Calculated properties

According to DFT (r2SCAN), Hf$_{2}$Mn$_{3}$Co (R$\bar{3}$m, no. 166) has an E$_{f}$ of -0.21 eV atom⁻¹.
At the DFT (r2SCAN) level, MgGa$_{2}$TiO$_{6}$ (P2/c, no. 13) shows an E$_{f}$ of -2.65 eV atom⁻¹.
According to DFT (r2SCAN), Ag$_{2}$MgHfO$_{4}$ (C2/m, no. 12) has an E$_{f}$ of -2.22 eV atom⁻¹.
At the r2SCAN+rVV10 level, Ca$_{5}$CAs$_{2}$ (Pbam, no. 55) shows an E$_{f}$ of -0.90 eV atom⁻¹.
At the DFT (r2SCAN) level, orthorhombic MnN4NiTi2 (Pmmn, #59) shows an E$_{f}$ of -1.07 eV atom⁻¹.
At the DFT (r2SCAN) level, CoPt$_{2}$ (Immm, no. 71) shows an E$_{f}$ of -0.10 eV atom⁻¹.
According to DFT (r2SCAN), GeRu$_{2}$O$_{5}$ (Pmn2$_{1}$, no. 31) has an E$_{f}$ of -1.29 eV atom⁻¹.
According to DFT (r2SCAN), MgNiAl$_{5}$ (Pmmn, no. 59) has an E$_{f}$ of -0.17 eV atom⁻¹.
According to rev-vdW-DF2, Nb$_{3}$O$_{2}$Br$_{2}$F$_{9}$ (P$\bar{1}$, no. 2) has an E$_{f}$ of -2.77 eV atom⁻¹.
At the r2SCAN+U level, Sr$_{2}$Cu$_{3}$O$_{5}$ (Cmmm, no. 65) shows an E$_{f}$ of -1.75 eV atom⁻¹.
According to DFT (r2SCAN), sodium metaantimonate (I4$_{1}$, no. 80) has an E$_{f}$ of -1.59 eV atom⁻¹.
At the DFT (r2SCAN) level, Zr$_{3}$BN$_{5}$ (P2$_{1}$/c, no. 14) shows an E$_{f}$ of -1.66 eV atom⁻¹.
According to DFT (r2SCAN), KOsBeH$_{7}$ (P1, no. 1) has an E$_{f}$ of -0.24 eV atom⁻¹.
According to DFT (r2SCAN), Ir$_{5}$Bi (P2$_{1}$/m, no. 11) (non-spin-polarized) has an E$_{f}$ of 0.02 eV atom⁻¹.
At the DFT (r2SCAN) level, SnSi$_{6}$ (P$\bar{3}$m1, no. 164) shows an E$_{f}$ of 0.05 eV atom⁻¹.
At the DFT (r2SCAN) level, quartz-type boron orthophosphate shows an E$_{f}$ of -2.45 eV atom⁻¹.
At the DFT (r2SCAN) level, NaCl-type chromium monoselenide shows an E$_{f}$ of -0.69 eV atom⁻¹.
At the r2SCAN+U level, CoTeO$_{4}$ (P2$_{1}$/c, no. 14) shows an E$_{f}$ of -1.26 eV atom⁻¹.
According to hybrid DFT (HSE06), KBaTaReO$_{6}$ (F$\bar{4}$3m, no. 216) has an E$_{f}$ of -2.44 eV atom⁻¹.
According to DFT (r2SCAN), TiRu$_{3}$B$_{2}$ (Pnma, no. 62) (non-spin-polarized) has an E$_{f}$ of -0.52 eV atom⁻¹.
At the DFT (r2SCAN) level, Fe2Ga2Ge3 (I4/mmm) shows an E$_{f}$ of 0.26 eV atom⁻¹.
According to DFT (r2SCAN), Cs$_{2}$RuH$_{8}$ (C2/c, no. 15) has an E$_{f}$ of -0.27 eV atom⁻¹.
According to DFT (r2SCAN), KLi$_{3}$ThO$_{4}$ (P2$_{1}$/m, no. 11) has an E$_{f}$ of -2.53 eV atom⁻¹.
According to r2SCAN+rVV10, Pb$_{2}$ZrO$_{5}$ (P2$_{1}$/c, no. 14) has an E$_{f}$ of -2.11 eV atom⁻¹.